First-principles data

gaseous LaI3 | PBE0-D3(BJ) | La-I distance (centre to ligand): 2.948 Å | intrinsic atomic orbital charge on the central La: 0.96 e | Bader charge on the central La: 1.92 e